Computed values

Within GGA-PBEsol, Sb substituting for Se (SbSe) (site 5 of 6) in Rb<sub>2</sub>ZnP<sub>2</sub>Se<sub>6</sub> (space group P-1, triclinic) (1 out of 24) is found to have a net spin magnetization integrated over the cell of 1 Bohr magnetons and a maximum local spin moment of 0.289 Bohr magnetons.
Within r2SCAN+rVV10, a neutral S vacancy (next to 1 Mn) in MnTe2S6 (space group C2/m) (27-atom cell) is found to have a net spin magnetization integrated over the cell of 9 Bohr magnetons and a maximum local spin moment of 3.698 Bohr magnetons.
Within r²SCAN, Y substituting for Ba (YBa) in BaCu<sub>3</sub>O<sub>4</sub> (space group Cmmm, orthorhombic) (1 out of 4) (remark: doubtful: the moment doesn't fit the electron count, so bands are partly filled on this k-mesh) is found to have a net spin magnetization integrated over the cell of 3.995 Bohr magnetons and a maximum local spin moment of 0.557 Bohr magnetons.
Br substituting for S (BrS) (site 2 of 6) in a sheet of W<sub>4</sub>MoS<sub>6</sub>Te<sub>4</sub> (1 out of 18) was studied in GGA-PBEsol (remark: doubtful), where its net spin magnetization integrated over the cell equals 1 Bohr magnetons and its maximum local spin moment equals 0.191 Bohr magnetons.